crystal & space group & case & functional & remark & result \\
\hline
SrNH & Pnma & holes & HSE06 + SOC & - & maximum power factor per unit relaxation time (PF/τ) at 300 K 12 ×10¹⁰ W/(m K² s); maximum power factor per unit relaxation time (PF/τ) at 600 K 38 ×10¹⁰ W/(m K² s); maximum power factor per unit relaxation time (PF/τ) at 900 K 61 ×10¹⁰ W/(m K² s) \\
ScSbS3 & P21/m & p-type conduction & r2SCAN + SOC & The undoped crystal's own electrons and holes change the coefficient by 10 μV/K or more up to 10¹⁸ per cm³ at 900 K, and the second set's often at heavier doping and lower temperature too. Those values hang on the gap, and on giving electrons and holes the same relaxation time. r2SCAN usually makes a gap too narrow. HSE06 gives these bands a gap of 1.31 eV & maximum power factor per unit relaxation time (PF/τ) at 300 K 3.8 ×10¹⁰ W/(m K² s); maximum power factor per unit relaxation time (PF/τ) at 600 K 9.5 ×10¹⁰ W/(m K² s); maximum power factor per unit relaxation time (PF/τ) at 900 K 15 ×10¹⁰ W/(m K² s) \\
cubic PtBi2 & - & p-type conduction & r2SCAN + SOC & The undoped crystal's own electrons and holes change the coefficient by 10 μV/K or more up to 10²¹ per cm³ at 300 K, up to 10²¹ at 600 K and up to 10²¹ at 900 K, and the second set's often at heavier doping and lower temperature too. Those values hang on the overlap, and on giving electrons and holes the same relaxation time. HSE06 gives these bands no gap & maximum power factor per unit relaxation time (PF/τ) at 300 K 6.6 ×10¹⁰ W/(m K² s); maximum power factor per unit relaxation time (PF/τ) at 600 K 10 ×10¹⁰ W/(m K² s); maximum power factor per unit relaxation time (PF/τ) at 900 K 6.3 ×10¹⁰ W/(m K² s) \\
pyrite PtP2 & - & p-type conduction & HSE06 + SOC & - & maximum power factor per unit relaxation time (PF/τ) at 300 K 28 ×10¹⁰ W/(m K² s); maximum power factor per unit relaxation time (PF/τ) at 600 K 72 ×10¹⁰ W/(m K² s); maximum power factor per unit relaxation time (PF/τ) at 900 K 120 ×10¹⁰ W/(m K² s) \\
Na5GaGe2 & P21/m & p-type conduction & HSE06 + SOC & - & maximum power factor per unit relaxation time (PF/τ) at 300 K 12 ×10¹⁰ W/(m K² s); maximum power factor per unit relaxation time (PF/τ) at 600 K 35 ×10¹⁰ W/(m K² s); maximum power factor per unit relaxation time (PF/τ) at 900 K 50 ×10¹⁰ W/(m K² s) \\
LaMgCuP2 & P3m1 & CB electrons & HSE06 + SOC & - & peak thermoelectric power factor per relaxation time at 300 K for a thermopower magnitude of 100 μV/K or more 14 ×10¹⁰ W/(m K² s) \\
TlF3 & Pnma & CB electrons & r2SCAN + SOC & - & maximum power factor per unit relaxation time (PF/τ) at 300 K 2.3 ×10¹⁰ W/(m K² s); maximum power factor per unit relaxation time (PF/τ) at 600 K 6.4 ×10¹⁰ W/(m K² s); maximum power factor per unit relaxation time (PF/τ) at 900 K 12 ×10¹⁰ W/(m K² s) \\
VO(PO4) & P4/n & p-type conduction & r2SCAN + SOC & - & maximum power factor per unit relaxation time (PF/τ) at 300 K 7.3 ×10¹⁰ W/(m K² s); maximum power factor per unit relaxation time (PF/τ) at 600 K 21 ×10¹⁰ W/(m K² s); maximum power factor per unit relaxation time (PF/τ) at 900 K 34 ×10¹⁰ W/(m K² s) \\
CaZnSbF & P4/nmm & CB electrons & r2SCAN + SOC & The undoped crystal's own electrons and holes change the coefficient by 10 μV/K or more up to 10¹⁸ per cm³ at 600 K and up to 10¹⁹ at 900 K, and the second set's often at heavier doping and lower temperature too. Those values hang on the gap, and on giving electrons and holes the same relaxation time. r2SCAN usually makes a gap too narrow. HSE06 gives these bands a gap of 0.76 eV & maximum power factor per unit relaxation time (PF/τ) at 300 K 5.2 ×10¹⁰ W/(m K² s); maximum power factor per unit relaxation time (PF/τ) at 600 K 11 ×10¹⁰ W/(m K² s); maximum power factor per unit relaxation time (PF/τ) at 900 K 16 ×10¹⁰ W/(m K² s) \\
Cu2CrS4 & I-42m & CB electrons & HSE06 + SOC & - & maximum power factor per unit relaxation time (PF/τ) at 300 K 13 ×10¹⁰ W/(m K² s); maximum power factor per unit relaxation time (PF/τ) at 600 K 30 ×10¹⁰ W/(m K² s); maximum power factor per unit relaxation time (PF/τ) at 900 K 37 ×10¹⁰ W/(m K² s) \\
BiTaO4 & I41/a & holes & HSE06 + SOC & - & maximum power factor per unit relaxation time (PF/τ) at 300 K 19 ×10¹⁰ W/(m K² s); maximum power factor per unit relaxation time (PF/τ) at 600 K 40 ×10¹⁰ W/(m K² s); maximum power factor per unit relaxation time (PF/τ) at 900 K 59 ×10¹⁰ W/(m K² s) \\
La5AgSe8 & I-4 & holes & r2SCAN + SOC & - & maximum power factor per unit relaxation time (PF/τ) at 300 K 11 ×10¹⁰ W/(m K² s); maximum power factor per unit relaxation time (PF/τ) at 600 K 17 ×10¹⁰ W/(m K² s); maximum power factor per unit relaxation time (PF/τ) at 900 K 18 ×10¹⁰ W/(m K² s) \\